[r2SCAN+rVV10] (10-11)-oriented Cd1 In4 Sb4 Se1 surface [R3m], outermost layer a half layer of Sb, subsurface In and Se and, on the other side, outermost layer a half layer of Sb, subsurface In, Sb and In: mean specific surface energy = 0.67 J/m2, mean tensile surface stress averaged over in-plane directions = 0.6 N/m
[r2SCAN] (10-11)-oriented P1 Pt1 Tm1 surface [P-6m2], outermost layer Pt, subsurface Tm and, on the other side, outermost layer P, subsurface Tm: mean specific surface energy = 1.25 J/m2, mean tensile surface stress averaged over in-plane directions = 0.6 N/m
[r2SCAN] (10-10)-oriented Ba1 O12 Sr2 Y6 surface [P-6], outermost layer O, subsurface O and Sr and, on the other side, outermost layer 2 O, subsurface BaY2: mean specific surface energy = 1.01 J/m2, offset of occupied surface levels above the VB edge = 0.36 eV, mean tensile surface stress averaged over in-plane directions = 0.3 N/m
[r2SCAN] (110)-oriented beta-PaH3 surface [Pm-3n], outermost layer 2 H, subsurface Pa and, on the other side, outermost layer H, subsurface Pa: mean specific surface energy = 1.17 J/m2, mean tensile surface stress averaged over in-plane directions = 0.9 N/m